{"formula": "Cu2IrO5", "sg": "C2/c, #15", "xc": "r2SCAN", "mass per unit volume [g/cm³]": 8.10, "E_compound − E_competing phases [meV atom⁻¹]": 46, "cohesive energy (E_coh) [eV/atom]": 4.36, "N(EF) [per eV per atom]": 0.30}
{"formula": "MoTcBr7", "sg": "P-1, #2", "xc": "r2SCAN+rVV10", "mass per unit volume [g/cm³]": 4.86, "E_compound − E_competing phases [meV atom⁻¹]": 8, "cohesive energy (E_coh) [eV/atom]": 3.21}
{"formula": "Sr2MgIn2N4", "sg": "C2/m, #12", "xc": "r2SCAN", "mass per unit volume [g/cm³]": 5.43, "E_compound − E_competing phases [meV atom⁻¹]": 71, "cohesive energy (E_coh) [eV/atom]": 3.81, "N(EF) [per eV per atom]": 0.01}
{"formula": "Ni2Si", "sg": "Pnma", "xc": "r2SCAN", "mass per unit volume [g/cm³]": 7.56, "E_compound − E_competing phases [meV atom⁻¹]": -44, "cohesive energy (E_coh) [eV/atom]": 5.19, "N(EF) [per eV per atom]": 0.47, "measured": "density 7.23 g/cm³ (orthorhombic)"}
{"formula": "PtTi2O6", "sg": "C2/c, #15", "xc": "r2SCAN", "mass per unit volume [g/cm³]": 6.14, "E_compound − E_competing phases [meV atom⁻¹]": 114, "cohesive energy (E_coh) [eV/atom]": 5.88}
{"formula": "GeNb2MoO10", "sg": "P-4, #81", "xc": "r2SCAN+rVV10", "mass per unit volume [g/cm³]": 4.70, "E_compound − E_competing phases [meV atom⁻¹]": 78, "cohesive energy (E_coh) [eV/atom]": 6.09}
{"formula": "Rb2(NH2)Cl", "sg": "Pnma, #62", "xc": "r2SCAN+rVV10", "mass per unit volume [g/cm³]": 3.15, "E_compound − E_competing phases [meV atom⁻¹]": 4, "cohesive energy (E_coh) [eV/atom]": 3.12}
{"formula": "CuFeRu2O6", "sg": "C2/m, #12", "xc": "r2SCAN+U", "mass per unit volume [g/cm³]": 6.21, "E_compound − E_competing phases [meV atom⁻¹]": 100, "N(EF) [per eV per atom]": 0.27}